crystal, symmetry, system, method, remark, result
CdBeO2 (cadmium beryllium oxide), Pna21, -, r2SCAN meta-GGA, signs depend on the cell's orientation, electro-optic coefficient r33 2.18 pm/V; electro-optic coefficient r13 -2.09 pm/V; electro-optic coefficient r51 -1.88 pm/V; electro-optic coefficient r23 -0.96 pm/V; electro-optic coefficient r42 -0.72 pm/V
AlCdSbS, R3m, conduction-band electrons, HSE06 + SOC, -, thermopower at 300 K for a doping level of 1e+18 cm⁻³ -276 μV/K; thermopower at 300 K for a doping level of 1e+19 cm⁻³ -109 μV/K; thermopower at 300 K for a doping level of 1e+20 cm⁻³ -30 μV/K
In5As3S3, Pmm2, -, r2SCAN+rVV10, -, dNN(In–S) 2.40 Å; dNN(In–As) 2.60 Å
YFeO4 (yttrium iron oxide), I41/amd, at 600 K, r2SCAN+U, -, median mean free path of heat-carrying phonons 9.2 nm; median velocity of the phonons responsible for heat conduction 3.1 km/s; median relaxation time τ of the heat carriers 2.6 ps
AgCoRhF6 (silver cobalt rhodium fluoride), P312, -, r2SCAN+U and HSE06, -, highest LO frequency of the IR-active modes 557 cm⁻¹
BeGeAs2, I-42d, -, HSE06 + SOC, -, "a-axis Seebeck coefficient αa (undoped, T = 600 K) -34 μV/K; a-axis Seebeck coefficient αa (undoped, T = 900 K) -3 μV/K; Seebeck tensor component Scc at 600 K without doping 345 μV/K; Seebeck tensor component Scc at 900 K without doping 242 μV/K"
AgMg2AlSe4 (silver magnesium aluminum selenide), I-42m, at 300 K, r2SCAN+rVV10, -, phonon thermal conductivity 2.6 W/mK; lattice thermal conductivity κ_pure of isotopically pure material 2.6 W/mK; κ_lat (grain size 100 nm) 1.5 W/mK; lattice component of thermal diffusivity 1.7 mm²/s; volumetric heat capacity at constant volume 1.52 MJ/(m³ K); heat-capacity-weighted anharmonic linewidth (% of frequency) 2.0
CaIn2SnTe4 (calcium indium tin telluride), P2/m, -, r2SCAN+rVV10, -, average on-site force constant of Ca 64 N/m; average on-site force constant of In 42 N/m; average on-site force constant of Sn 40 N/m; average on-site force constant of Te 55 N/m
ordered CuInTe1.5S0.5, C2, -, r2SCAN + SOC, "The undoped crystal's own electrons and holes change the coefficient by 10 μV/K or more up to 10¹⁸ per cm³ at 600 K and up to 10¹⁹ at 900 K, and the second set's often at heavier doping and lower temperature too. Those values, of which some even have their sign reversed, hang on the gap, and on giving electrons and holes the same relaxation time. r2SCAN usually makes a gap too narrow. HSE06 gives these bands a gap of 0.85 eV", undoped Seebeck coefficient α at 300 K (scattering rate ∝ DOS) -566 μV/K; undoped Seebeck coefficient α at 600 K (scattering rate ∝ DOS) -272 μV/K; undoped Seebeck coefficient α at 900 K (scattering rate ∝ DOS) -179 μV/K
Sr2CoTeO6, P21/c, at 300 K, r2SCAN+U, -, lattice thermal conductivity along the a axis within a single 100 nm grain 2.3 W/mK; grain-interior phonon thermal conductivity parallel to b at 100 nm grain size 2.3 W/mK; lattice contribution to the thermal conductivity along c within one grain of size 100 nm 2.2 W/mK
Ca4SeS3, P4/mmm, holes, HSE06 + SOC, -, (S²σ/τ)_max at T = 300 K 5.1 ×10¹⁰ W/(m K² s); (S²σ/τ)_max at T = 600 K 14 ×10¹⁰ W/(m K² s); (S²σ/τ)_max at T = 900 K 26 ×10¹⁰ W/(m K² s)
Ca3(PO4)2, R-3m, electrons, r2SCAN + SOC, -, (S²σ/τ)_max at T = 300 K 12 ×10¹⁰ W/(m K² s); (S²σ/τ)_max at T = 600 K 33 ×10¹⁰ W/(m K² s); (S²σ/τ)_max at T = 900 K 54 ×10¹⁰ W/(m K² s)